formula & symmetry & system & theory & remark & theoretical min. direct gap [eV] \\
\hline
triclinic Cs1 F6 Ga1 Sn1 & P1, no. 1 & -1.2% uniaxial deformation along [001] & HSE06 & doubtful: this method may have relaxed the cell to another structure than the given one & 6.066 \\
YCuMo2O8 & P-1 & - & r²SCAN & - & 1.118 \\